{"compound": "HZO", "space_group": "Cmmm", "system": "uniaxially strained by +1% along [001]", "method": "HSE06@PBE", "calculated direct band gap [eV]": 5.557}
{"compound": "potassium graphite (KC8)", "experimental value": "formation enthalpy -7.8 kcal/mol (298 K)", "method": "PET-OMAD-S (machine-learned potential)", "heat of formation [eV per atom]": -0.1}
{"compound": "barium strontium zirconium oxide (BaSrZr2O6)", "space_group": "Amm2", "method": "vdW-DF2", "CBM effective mass [m_e]": 0.53}
{"compound": "hafnium ruthenium selenide (HfRuSe4)", "space_group": "P4/mmm", "system": "in the unit cell of HfSnSe4", "method": "PBEsol", "DOS within ~0.2 eV of E_F [states/eV per atom]": 0.454}
{"compound": "L12 Ni3Fe", "space_group": "Pm-3m", "experimental value": "ordered moment 3.1 μB (single crystal, for Fe, 300 K, atomically ordered, neutron scattering)", "method": "PBE", "DOS within ~0.2 eV of E_F [states/eV per atom]": 0.720, "spin polarisation in the vicinity of the Fermi level [%]": -58.09, "max. atomic spin moment m_s [μ_B]": 3.118}
{"compound": "WVSe2Te2", "space_group": "P-6m2", "method": "LDA", "magnetic moment per atom [μ_B/atom]": 0.1}
{"compound": "Mo2S3Se", "system": "two-dimensional (2D) nanosheet, under an in-plane biaxial strain of +2.4%", "method": "PBEsol", "calculated band gap [eV]": 1.3}
{"compound": "SnGeSi", "space_group": "P3m1", "system": "-2% uniaxial strain along [11-20]", "method": "r2SCAN", "lattice parameter along the a axis [Å]": 4.170, "lattice parameter c [Å]": 10.27, "mass per unit volume [g/cm3]": 4.773, "⟨d_NN⟩ [Å]": 2.505, "shortest Ge nearest-neighbour distance [Å]": 2.408, "maximum first-shell bond length around germanium [Å]": 2.634}